Crystal; Space group; System; Functional; Remark; E_surf [J/m2]
YAg2Al2; P4/nmm, No. 129; (110) face, 8.5 Å film; PET-OMAD-S (machine-learned potential); -; 1.3
LaCuIn2; Cmcm; (100) surface, 9.0 Å film; GGA-PBEsol; -; 1.1
PdAgZn2; Fm-3m, No. 225; (110) face, 4.3 Å film; GGA-PBEsol; -; 1.1
Zr2CoGe2; C2/m; (010) surface, 5.9 Å film; SevenNet-0 (machine-learned potential); -; 1.8
Ir3Ni; Pmmm, No. 47; (110) face, 8.7 Å film; PET-OMat-S (machine-learned potential); -; 2.1
Rb2AgTaS4; Fddd, No. 70; (010) face, 16.9 Å film; HSEsol; doubtful: it includes the strain energy of another functional's geometry; 0.2
NbNi3; R-3m; (0001) surface, 12.8 Å film; r²SCAN+rVV10; -; 2.6
VFeSb; P63/mmc; (11-20) surface, 8.7 Å film; r²SCAN; doubtful; 0.6
Cr2AgS4; C2/m, No. 12; (001) face, 15.8 Å film; HSE; doubtful: it includes the strain energy of another functional's geometry; 1.0
BeZn3S2Se2; R3m; (11-20) surface, 5.7 Å film; GGA-PBEsol; -; 0.5
Nb3Si2; P4/mbm, No. 127; (100) face, 10.1 Å film; HSE; doubtful: it includes the strain energy of another functional's geometry; 2.7
SrCaF2; R-3m; (10-10) surface, 11.8 Å film; PET-MAD-S 1.6 (machine-learned potential); -; 0.6
TiCoAl4; Amm2, No. 38; (010) face, 7.8 Å film; r²SCAN; -; 1.7
CoNiCu2; R-3m, No. 166; (11-20) face, 7.4 Å film; GGA-PBEsol; -; 2.4
CdZn4S2Se3; R3m; (11-20) surface, 6.0 Å film; HSE; -; 0.4
Ti5Ni3; P4/mmm, No. 123; (110) face, 6.3 Å film; HISS; doubtful: it includes the strain energy of another functional's geometry; 2.0
Mg2Zn3Se4Te; R3m, No. 160; (11-20) face, 6.2 Å film; HSEsol+SOC; doubtful: it includes the strain energy of another functional's geometry; 0.4
Sc3Zn4Al2; C2/m, No. 12; (001) face, 7.3 Å film; N12; doubtful: it includes the strain energy of another functional's geometry; 1.4
CaAg2Ge2; I4/mmm, No. 139; (100) face, 4.3 Å film; r²SCAN; -; 1.0
CuP4; P21/c, No. 14; (010) face, 4.8 Å film; r²SCAN; -; 0.9
Rh4NiZn; C2/m; (010) surface, 11.8 Å film; r²SCAN; -; 2.6
Y4Pd2Ag; R-3m; (10-11) surface, 4.2 Å film; r²SCAN; -; 1.0
ReSeTe; F-43m, No. 216; (001) face, 15.3 Å film; MACE-MPA-0 (machine-learned potential); -; 0.4
NaPrS2; R-3m, No. 166; (11-20) face, 8.1 Å film; GGA-PBEsol; -; 0.8
BaPdSn; P213, No. 198; (001) face, 3.5 Å film; HISS; doubtful: it includes the strain energy of another functional's geometry; 0.7
Ti4InGa; C2/m, No. 12; (100) face, 13.5 Å film; DFT-LDA; doubtful: it includes the strain energy of another functional's geometry; 2.6
IrPt8; I4/mmm; (001) surface, 7.8 Å film; DFT-LDA; doubtful: it includes the strain energy of another functional's geometry; 2.8
K2LiInAs2; Cmce, No. 64; (010) face, 7.8 Å film; r²SCAN; -; 0.2
Lu2Zr2O7; C2/m, No. 12; (110) face, 10.9 Å film; DFT-LDA; doubtful: it includes the strain energy of another functional's geometry; 1.4
Pd2AuCuSn4; P-3m1; (10-10) surface, 10.7 Å film; PET-MAD-S 1.6 (machine-learned potential); -; 0.8
Pb2OF2; P42/nmc, No. 137; (100) face, 8.2 Å film; SevenNet-0 (machine-learned potential); -; 0.2
Ti3RuZn2; P4/mmm; (101) surface, 8.8 Å film; DFT-LDA; doubtful: it includes the strain energy of another functional's geometry; 2.6